bilayer of GaSe-type Ga2SeTe (Se-Ga-Ga-Te from the bottom) on SnSe2 in AbC BaaB stacking, atomic planes listed from the bottom, A/B/C for anions, layers strained to share one in-plane unit cell / optB86b-vdW (remark: not checked against measurements; rough, as the gap is nearly or fully closed) / energy of the valence band top measured from the vacuum level above: -5.031 eV / conduction band minimum relative to the top vacuum level: -5.012 eV
bilayer of MoSiGeN4 (N-Si-N-Mo-N-Ge-N from the bottom) on WSi2N4 in AbBcBbA BcCaCcB stacking, atomic planes listed from the bottom, A/B/C for anions, layers strained to share one in-plane unit cell / rev-vdW-DF2 with spin-orbit coupling (remark: not checked against measurements) / vacuum-aligned VBM at Γ (upper-side vacuum): -5.707 eV / fraction of the VBM probability density in layer 1 from the bottom: 98 % / fraction of the VBM probability density in layer 2 from the bottom: 2 % / E_CBM at K w.r.t. the vacuum above the top surface: -4.525 eV / layer 1 contribution to the CBM (layers counted from the bottom): 0.00 % / layer 2 contribution to the CBM (layers counted from the bottom): 100 %
single-layer α-In₂Se₃-structured Ga₂SeTe₂ with atomic planes Te/Ga/Se/Ga/Te from the bottom up, polar start, lower cation fourfold and upper cation sixfold coordinated, relaxed / DFT-LDA (remark: not checked against measurements; another form is lower than the polar one) / energy of the valence band top measured from the vacuum level above: -5.514 eV / conduction band minimum relative to the top vacuum level: -5.014 eV
bilayer of BiTeI (Te-Bi-I from the bottom) on BiTeI (I-Bi-Te from the bottom) in AcB CaB stacking, site letters run upward through the stack, cations lowercase and anions uppercase / HSE06 on r²SCAN+rVV10 geometries (remark: not checked against measurements) / vacuum-aligned VBM at Γ (upper-side vacuum): -6.009 eV / fraction of the VBM probability density in layer 1 from the bottom: 50 % / fraction of the VBM probability density in layer 2 from the bottom: 50 % / conduction band minimum at Γ relative to the top vacuum level: -4.338 eV / layer 1 contribution to the CBM (layers counted from the bottom): 57 % / layer 2 contribution to the CBM (layers counted from the bottom): 43 %